Simulation summary

PBE0-D3(BJ)//ωB97X-D3(BJ) run on gas-phase abstraction Ru(chd)(CO)3 + OH → Ru(cyclo[CH2CHCHCHCHCH])(CO)3 + H2O, chd: 1,3-cyclohexadiene (remark: the same calculation in ωB97M-V missed its lab check on activation energies) finished: enthalpic barrier at 298 K from infinitely separated reactants along the doublet reaction path = -21.7 kJ mol⁻¹
rev-vdW-DF2//ωB97M-V run on gas-phase reaction Co(Me-amd)2 → CoH(Me-amd) + CH3NC(CH3)NCH2, Me-amd: N,N'-dimethylacetamidinate (remark: the same calculation in ωB97M-V missed its lab check on main-group barriers; the saddle lies below the separated products; a ground state's spin is unsure; a bond opens before this saddle, over an unknown barrier) finished: ΔH‡(298 K), single step = 134.4 kJ mol⁻¹